DFT results

clean Ge(111)-2×2 with adatoms, reaction Ge2H6(g) → GeH3* + GeH3* (dissociative adsorption; GeH3 goes to the Ge adatom and GeH3 to the Ge rest atom) at an adatom and the nearest rest atom (bare Ge and bare Ge), 1.66 nm² cell; r2SCAN+rVV10; Ge-Ge distance at the transition state (a bond that the reaction forms, shorter of two): 2.80 Å; Ge-Ge distance at the transition state (a bond that the reaction forms, longer of two): 2.86 Å; transition-state interatomic distance of the Ge–Ge bond broken in the reaction: 2.70 Å; lower limit of the transition-state imaginary frequency: 191 cm⁻¹